Computed values

Si–H bond cleavage in SiH2(OH)-H by H2O in aqueous solution, 3 additional explicit water molecules, pure water, associative mechanism by PBE0-D3(BJ)/SMD//B3LYP-D4 (remark: this method missed its lab check) -> ΔG‡(25 °C, largest rise from reactants or any earlier minimum) 94.5 kJ mol⁻¹, per-bond log10 TST rate (rate in s⁻¹) in water alone at T = 25 °C -3.8
H3O⁺-assisted cleavage of the Ge–O bond by HF in water for the Ge(OGeH3)(OH)2-OGeH3 cluster model of GeO2, explicit solvation by 3 extra waters, 1 molar etchant in preassociated form, associative channel, distinct from the lowest channel identified by LC-ωPBE-D3(BJ)/SMD//B3LYP-D4 (remark: this method missed its lab check) -> ΔG‡(25 °C, largest rise from reactants or any earlier minimum) 38.4 kJ mol⁻¹